Simulation summary

HSE06-D3(BJ)//r²SCAN+rVV10 run on CoCl₂ surface with (10-14) orientation, reaction Co(N2H4)2* + 2 Cl* → Co vacancy + CoCl2(N2H4)2(g) at a top Co atom (originally bonded to 5 Cl), cell area 1.49 nm² (remark: not checked against measurements; another spin state is close in energy) finished: desorption energy (E_des) of the etch product = 3.18 eV
rev-vdW-DF2//r²SCAN+rVV10 run on fluorinated rutile SnO2(110), with 9.3 F per nm², reaction Sn(OiPr)* + 3 F* → Sn vacancy + SnF3(OiPr)(g) at a top Sn atom (originally bonded to 5 O and 1 F), 1.29 nm² cell (remark: not checked against measurements; a state may be metastable; sensitive to the slab's thickness) finished: desorption energy (E_des) of the etch product = 4.71 eV
ωB97M-V//r²SCAN+rVV10 run on HfF₄(100) with a single HfF₄ unit added, reaction Hf(HCOO)3* + F* → HfF(HCOO)3(g) at the added Hf atom (originally bonded to 6 F), cell area 1.52 nm² (remark: not checked against measurements) finished: desorption energy (E_des) of the etch product = 3.93 eV
rev-vdW-DF2//r²SCAN+rVV10 run on fluorinated (-111) facet of m-ZrO₂ carrying 18.0 F per square nanometre, reaction Zr(SCH3)2* + 2 F* → Zr vacancy + ZrF2(SCH3)2(g) at a top Zr atom (originally bonded to 6 F; already out on the surface, 6.4 Å from its lattice site), rebuilt surface, 1.33 nm² simulation cell (remark: not checked against measurements; a state may be metastable; includes a rearrangement of the surface; the surface has many rebuilt forms, and lower ones may exist; the surface is metastable, as it has a lower form) finished: desorption energy (E_des) of the etch product = 2.97 eV